DFT results

## spinel AgIn5S8, electron self-trapping
r²SCAN results
remark: no self-trapped carrier was found
self-trapping energy: 0.00 eV